Calculated properties

harmonic transition-state theory on rev-vdW-DF2 gives the reaction Ta(NH2)Cp(CO)2* → Ta(NH2)Cp(CO)* + CO* on N-terminated ε-TaN(10-11) (remark: this method missed its lab check on barriers) a log₁₀ of the forward rate constant kf (s⁻¹) at 200 °C of 9.4, a log₁₀ of the forward rate constant kf (s⁻¹) at 300 °C of 10.1, a log₁₀ of the forward rate constant kf (s⁻¹) at 400 °C of 10.5 and a lg(k_rev/s⁻¹) at 300 °C, site-normalised, unit coverages of 5.6. TASK predicts that Zn_In near the a-HfO2/a-In2O3 interface (3.1 Å into the amorphous In2O3 from interface 1) (remark: one site in one model; a metastable level in HSE06; the glass itself may hold the carrier; includes a wider rearrangement of the stack; involves a charge at which the stack's own anions bond to each other; the same calculation in HSE06 missed its lab check) has a +1/0 trap level above the valence band edge of amorphous In2O3 of 1.10 eV. PBEsol on HSE06 geometries gives the B–B complex (BAl–BAl) in 2H-aluminium nitride (charge -1, spin 1/2, about C1 symmetry, nucleus: Al with 4 N at 1.88 to 1.93 Å, 2.47 Å from the atom with the most spin) (remark: this charge is never the stable one; the isotropic part lacks core polarization) a ²⁷Al Fermi contact coupling A_iso of -1.64 MHz and a ²⁷Al dipolar hyperfine coupling b (A∥ = a_iso + 2b) of 5.66 MHz. HSE06 ΔSCF on r²SCAN+rVV10 geometries gives an O atom (bonded to C, and to 4 Mg of the surface) of intact adsorbed Mo(CO)6 on clean (100)-oriented MgO surface (coverage 0.71 per nm²) (remark: not checked against measurements; a bond of the surface opens) a core-level O 1s binding-energy shift relative to O bonded to C in gaseous hexacarbonylmolybdenum of -3.82 eV. r²SCAN with HSE06 band edges predicts that K replacing Ca (KCa) in cubic calcium difluoride (in the growth that favours it most, with chemical potentials relative to the elements of -4.77 eV for K and -10.54 eV for Ca) (remark: not checked against measurements) has a defect formation energy ΔHD,q (q = -1, EF = EV) of 3.28 eV and a defect formation energy E^f for a mid-gap Fermi level of -1.44 eV. r2SCAN gives an O atom (bonded to 4 In; 3.53 Å from the defect) (the higher in coupling of 2 such) at interstitial H (charge +1; as a hydroxyl; nearest metals In at 2.6 Å, In at 2.7 Å, In at 2.8 Å, In at 2.9 Å and In at 3.0 Å) in amorphous In-Zn oxide (In:Zn = 2:1) (remark: such values missed their lab check; a learned potential made the glass) a nuclear quadrupole coupling constant C_Q of ¹⁷O of 2.82 MHz and an electric-field-gradient (EFG) asymmetry η of 0.48. RPBE//rev-vdW-DF2 gives Si2Cl6(ads) → SiCl2SiCl3(ads) + Cl(ads) on Si-terminated Mo3Si(110) at an Cl precoverage of 7.4 nm⁻² (1.35 nm² cell) (remark: the barrier may be too high, as the path starts above the reactants' lowest state; the layer rearranges into a higher form than its reference, and a lower one may exist; it binds differently on the clean surface; the clean surface's value is doubtful) a change in transition-state energy from the clean surface, with both energies relative to the gas of 2.95 eV. r²SCAN+rVV10 gives the reaction Ga-O + H2 → Ga-H + H-O of one molecule with one Ga-O bond in amorphous Ga2O3 (at one 1.78 Å bond picked for a low transition state and for a low product, with the attacked Ga bonded to 4 O, and the leaving O to 2 Ga at an angle of 140° to the bond) (remark: a learned potential made the glass; reducing the cations instead may be far more favourable; the attacked bond doesn't fully break) a calculated E_LUMO − E_HOMO at Γ for the TS cell of 2.60 eV and a calculated Eg(Γ) of the product cell of 2.66 eV. rev-vdW-DF2 with HSE06 band edges predicts that F on Se's site in rock-salt PbSe in Fm-3m (with the pure elements as reservoirs) (remark: not checked against measurements) has a defect formation energy E^f for a mid-gap Fermi level of -1.87 eV and a favored charge state for the Fermi level at the gap center of 1 e. HSE06//r²SCAN+rVV10 gives the removal of one surface atom as GaF(g) on F-adsorbed GaAs(110) (θ = 13.3 F/nm², initially adsorbate-free surface) (1.35 nm² cell) (remark: not checked against measurements; a rebuilt layer, which a real surface needn't reach; an upper bound) a ΔE_rem (minimum over sites found, any ligands supplied by the surface) of 4.45 eV. rev-vdW-DF2 gives Mo_2/h-La2O3(0001) (bare) (lowest form found, unreacted with the surface) (remark: the same calculation in r2SCAN+rVV10 missed its lab check) an average adatom–adatom binding energy per atom of the cluster, isolated-adatom reference (positive = attractive) of 2.21 eV, a detachment energy of one atom to an isolated adatom of 4.41 eV, an excess energy per atom relative to the bulk metal of 3.38 eV and a per-atom atomisation energy of the adsorbed cluster into gas-phase atoms, leaving the clean slab of 3.38 eV. rev-vdW-DF2 predicts that an ordered monolayer of the aminosilane C11H19NSi (O-H* + R-SiMe2(NMe2) → O-SiMe2R* + HNMe2, R = benzyl) on OH-saturated 4H-SiC(0001), each outermost Si carrying one OH (2.04 molecules per nm², 1 per cell) (remark: this kind of calculation missed its lab check; on the hexagonally stacked one of this polytype's two terraces) has an adlayer thickness from the outermost atom of the uncoated surface to that of the adsorbates, disregarding hydrogen of 6.6 Å.